crystal, space group, case, measured, method, remark, result
Cs2AgVS4, "Fddd, orthorhombic", "Sn-on-vanadium substitution, 1-in-4 replacement", -, r2SCAN meta-GGA, doubtful: it includes the strain energy of another functional's geometry, ΔE_sub 3.25 eV
Cs2AgAs, Cmcm, -, -, MS-PBEl, -, average volume per atom 39.3 A^3/atom
Ag5Cu2Al7, "P-6m2, hexagonal", -, -, PBEsol+D3(BJ), -, DOS within ~0.4 eV of E_F 0.266 states/eV per atom
YAlO3, "Pnma, orthorhombic", "Ga-on-Al substitution, 1-in-8 replacement", -, HSE06 hybrid DFT, -, theoretical max. energy gap near E_F 7.426 eV; theoretical energy gap between occupied and unoccupied states 7.426 eV
TaNbAsP, "Pc, monoclinic", "neutral Nb-on-Ta antisite (site 2 of 2), 32-atom supercell, elemental reference states", -, PET-OMAD-S+D3(BJ) (machine-learned potential), -, E_f -0.19 eV
Ag2Al, C2/c, -, -, EAM (force field), -, average volume per atom 17.0 A^3/atom
Rh2Ge, Pnma, "(100) surface, 8.1 Å film", -, HSE06 hybrid DFT, -, DOS within ~0.2 eV of E_F 0.458 states/eV per atom
Mn2Co3Ge, P-3m1, "Ga substituting for Ge, 1 in 6", -, r2SCAN meta-GGA, -, DOS within ~0.4 eV of E_F 0.567 states/eV per atom; spin polarisation near the Fermi level 50.78 %; net μ_spin per cell 53.23 μB; max. atomic spin moment m_s 3.200 μB
Y2CBr2, R-3m, "sheet, 2 layers", -, HSE06+D3, -, theoretical E_g^dir 1.707 eV; directional harmonic mean hole mass ⟨1/m_h*⟩⁻¹ 0.740 mₑ
VPd7, "I4/mmm, tetragonal", "(100) face, 9.7 Å thick layer", -, DFT (PBEsol), -, DOS within ~0.2 eV of E_F 1.020 states/eV per atom; spin polarisation near the Fermi level 21.34 %; max. atomic spin moment m_s 0.920 μB
SrCu2AsSb, "P4/nmm, tetragonal", -, -, DFT-LDA, doubtful: it includes the strain energy of another functional's geometry, formation enthalpy -0.51 eV per atom
Li3NbO4, "I4/mmm, tetragonal", -, -, optB88-vdW, -, theoretical bandgap energy 1.26 eV
ScHfCoZn, P4mm, "(110) surface, 9.0 Å film", -, HSE06 hybrid DFT, doubtful: it includes the strain energy of another functional's geometry, surface energy σ 1.79 J m-2
VSnSSe3, "Pm, monoclinic", "2D sheet, N = 2 layers", -, rev-vdW-DF2, -, DOS within ~0.2 eV of E_F 0.562 states/eV per atom; max. atomic spin moment m_s 1.005 μB
Ir5Rh4, "I4/mmm, tetragonal", "(100) face, 12.1 Å thick layer", -, DFT (PBEsol), -, WF 4.86 eV
LiAlO2, I41/amd, "neutral Al vacancy, 40-atom cell, from the pure elements", -, revTPSS, doubtful: it includes the strain energy of another functional's geometry, E_f 11.95 eV
cubic Laves phase EuPt2, -, -, -, DFT (PBEsol), -, formation enthalpy -1.00 eV per atom
Hf5Si3, "P-31m, trigonal", "Sr-on-Hf substitution (15-fold site), 1-in-30 replacement", -, HSE06 hybrid DFT, doubtful: it includes the strain energy of another functional's geometry, ΔE_sub 2.70 eV
Co2TeO3Cl2, -, "Se-on-O substitution (site 2 of 2) in a sheet, 1-in-12 replacement", -, r2SCAN meta-GGA, doubtful, ionization potential (IP) 6.55 eV
Cr4GeSe8, "R-3m, rhombohedral", -, -, DFT (PBEsol), -, DOS within ~0.4 eV of E_F 0.504 states/eV per atom; spin polarisation near the Fermi level 82.58 %; max. atomic spin moment m_s 2.833 μB
orthorhombic Ga2Se3, Imm2, "neutral Se interstitial, 45-atom cell", "undoped Ga2Se3 (β, Cc): band gap 1.96 eV (300 K, indirect, electroabsorption)", r2SCAN+D3(BJ)-ATM, -, theoretical max. energy gap near E_F 0.515 eV; theoretical energy gap between occupied and unoccupied states 0.515 eV
Ni2AuGa, -, "(100) thin film, thickness t ≈ 9 Å (ordered-cell indices), Co substitution at the outermost Ni sites", -, DFT (PBEsol), -, net magnetization 0.25 μ_B/atom
Li2ZnGeS4, Pc, "Bi substituting for Ge, 1 in 4", "undoped Li2ZnGeS4 (β, monoclinic, Pc): band gap 3.49 eV", DD-RSH-CAM, -, theoretical max. energy gap near E_F 1.784 eV; theoretical energy gap between occupied and unoccupied states 1.678 eV; net μ_spin per cell 1 μB; max. atomic spin moment m_s 0.167 μB
ScZn2SbO6, "R3, rhombohedral", "neutral O interstitial, 40-atom supercell, elemental reference states", -, vdW-DF-cx, doubtful: it includes the strain energy of another functional's geometry, E_f 1.66 eV